First-principles data

Crystal & Symmetry & Case & Method & Result \\
\hline
Li$_{8}$GeO$_{6}$ & P6$_{3}$cm & +4.5% strain along the [1$\bar{1}$00] axis, no transverse cell relaxation & LDA & hole effective mass (harmonic mean over directions) 2.186 m_0; total energy per atom referenced to zero strain 8.196 meV/atom; uniaxial normal stress (compression negative) 6.329 GPa \\
GeHfO$_{3}$ & Amm2 & - & PBE0 & computed E$_{gap}$ 4.2 eV \\